Simulation summary

splitting of chemisorbed CH3CH2CH2 into adsorbed CH3CHCH2 and a hydrogen adatom on Al-terminated RuAl(100); harmonic transition-state theory on rev-vdW-DF2 (remark: this method missed its lab check on barriers); log10 of the rate constant of the forward reaction in s⁻¹ at 200 °C: 3.0; log10 of the rate constant of the forward reaction in s⁻¹ at 300 °C: 4.8; log10 of the rate constant of the forward reaction in s⁻¹ at 400 °C: 6.0; 300 °C reverse rate constant per site at unit coverages, log10(k/s⁻¹): 8.0
bare CoSi2(111), ending in a Si-Co-Si trilayer, surface Si atom (bonded to 3 Co and 3 Si, and to Co of the adsorbate; 0.1 Å above the adsorbate-free surface's top heavy atom) beside intact adsorbed CoCp(CO)2, coverage 0.91 per nm²; r²SCAN+rVV10 (remark: partly dissociated, with a bond stretched by over 18%); minimum Si–Co bond length: 2.26 Å; maximum Si–Co bond length: 2.31 Å; smallest bond length d(Si–Si): 2.59 Å; maximum bond distance r_max(Si–Si): 2.61 Å; Si–Co bond length to the adsorbate: 2.34 Å